Computed values

When NaAs (P2₁/c, monoclinic) is calculated with r²SCAN, the energy above hull (E_hull) is 0.0 meV/atom, the cohesive energy (E_coh) is 2.49 eV atom⁻¹ and the density is 3.47 g cm⁻³.
We ran r²SCAN on CaPaV₂O₈ (I4̄m2, tetragonal) and found that its Pa 6d orbital occupancy per atom is 1.5, its centre of gravity of the occupied Pa 6d states with respect to the Fermi energy is -6.21 eV, its Pa 5f orbital occupancy per atom is 1.5, its centre of gravity of the occupied Pa 5f states with respect to the Fermi energy is -4.27 eV, its V 3d orbital occupancy per atom is 3.0 and its centre of gravity of the occupied V 3d states with respect to the Fermi energy is -5.87 eV.
We ran r2SCAN+rVV10 on Cd₄MnTe₅ (I4̄, tetragonal) and found that its density-of-states mass of conduction electrons is 0.16 m_e, its Nc at 300 K is 1.6e+18 cm^-3, its energy separation to the next conduction band of the same spin is 0.60 eV, its hole effective mass mp* is 0.86 m_e, its density of states effective mass of holes is 2.2 m_e and its effective valence band density of states (300 K) is 8.3e+19 cm^-3.
When Na₃Cr₂P₃S₁₂ (P2₁/c, monoclinic) is calculated with r²SCAN, the Cr 3d orbital occupancy per atom is 4.7, the centroid of the occupied Cr 3d PDOS (E_VBM = 0) is -1.81 eV, the P 3p orbital occupancy per atom is 2.8, the S 3p orbital occupancy per atom is 4.6 and the centroid of the occupied S 3p PDOS (E_VBM = 0) is -2.44 eV.
We ran r²SCAN on CaYRh₄ (F4̄3m, cubic) and found that its average Bader charge of Ca is 1.32 e, its average Bader charge of Y is 1.70 e and its average Bader charge of Rh is -0.76 e.
When Pu3Co (Cmcm) is calculated with r²SCAN, the product of resistivity and electron mean free path along the least favourable axis is 38.0 ×10⁻¹⁶ Ω m².
When Ni₇SbAs₂ (I4/mmm, tetragonal) is calculated with r²SCAN, the spectral extent of optical hyperbolicity is 0.00 eV and the average imaginary part of the interband relative permittivity (800–2500 nm) is 37.
When K₃AgCu₂Br₈ (P3̄m1, trigonal) is calculated with r2SCAN+U+rVV10, the enthalpy of formation is -1.04 eV atom⁻¹.
When Ba₂Ag₄Zn₃Ga (P4̄m2, tetragonal) is calculated with r²SCAN, the elastic modulus c11 is 80.8 GPa, the elastic modulus c12 is 25.5 GPa, the elastic modulus c13 is 48.7 GPa, the elastic modulus c33 is 60.1 GPa, the elastic modulus c44 is 19.1 GPa and the elastic modulus c66 is 1.3 GPa.
When LaUO2I2 (P4mm) is calculated with HSE06, the calculated lowest direct bandgap is 2.03 eV.
When CaBiIn₂Te₄ (P2/m, monoclinic) is calculated with r2SCAN+rVV10, the calculated Eg^SOC is 0.00 eV.
When NbNiCu (Immm, orthorhombic) is calculated with r²SCAN, the λ at the reflectance dip is 640 nm and the R_min at the reflectivity dip is 53 %.
We ran r²SCAN on LaCo₂Ga₉ (P6/mmm, hexagonal) and found that its shear modulus μ is 41.0 GPa, its Young's modulus is 108 GPa, its Poisson ratio is 0.32, its density is 7.26 g cm⁻³, its bulk modulus is 96.6 GPa and its universal anisotropy index (5G_V/GR + KV/KR − 6) is 0.64.
We ran r²SCAN on HfCrGa5 (P4/mmm) and found that its Fermi-level density of states is 0.31 per eV per atom.
We ran r²SCAN on Ca₂PdGa₆ (C2/m, monoclinic) and found that its plasma frequency is 4.79 eV, its rms Fermi velocity ⟨v_F²⟩^(1/2) is 7.22 ×10⁵ m/s, its electrical resistivity times electron MFP is 16.5 ×10⁻¹⁶ Ω m², its min. plasma freq. is 4.53 eV, its max. plasma freq. is 4.97 eV and its ρ × λ (best axis) is 15.9 ×10⁻¹⁶ Ω m².
We ran r2SCAN+rVV10 on Rb₂CeTbSe₄ (P2/m, monoclinic) (remark: 4f levels left out) and found that its energy above hull (E_hull) is 5 meV/atom, its density is 5.16 g cm⁻³ and its total magnetic moment without the Tb 4f contribution is 1 μB per formula unit.